Calculated properties

Compound	Space group	System	Theory	Remark	Surface energy per unit area [J/m²]
tetragonal RhSnSr	P4/nmm, tetragonal	(100) face, film 13.4 angstroms in thickness	hybrid DFT (HSE06)	doubtful: it includes the strain energy of another functional's geometry	0.67
orthorhombic Mo₆NbTaTi	Fmm2, orthorhombic	(100) face, film 9.1 angstroms in thickness	SevenNet-0 (machine-learned potential)	-	2.28
tetragonal IrNb₅Rh₄	P4/mmm, tetragonal	(110) face, film 6.0 angstroms in thickness	hybrid DFT (HSE06)	doubtful: it includes the strain energy of another functional's geometry	2.68
hexagonal CoRu₃	P6₃/mmc, hexagonal	(0001) face, film 8.3 angstroms in thickness	DFT (r2SCAN)	doubtful: it includes the strain energy of another functional's geometry	2.70